| crystal | symmetry | case | functional | D(E) averaged from about 0.4 eV below to about 0.4 eV above EF [states/eV per atom] |
|---|---|---|---|---|
| GeSi₃C₃Sn | No. 6 | neutral antisite Sn on the Ge sublattice, 32-atom simulation cell | HSE06 | 0.071 |
| WMoSi₄C₆ | No. 156 | neutral C vacancy (site 2 of 6), 48-atom simulation cell | PBEsol | 0.336 |
| Zr₃Fe | No. 123 | Mn-for-Fe substitution, substitution level 1/8 | HSE06 | 0.802 |
| IrNiSi | No. 216 | - | rev-vdW-DF2 | 0.410 |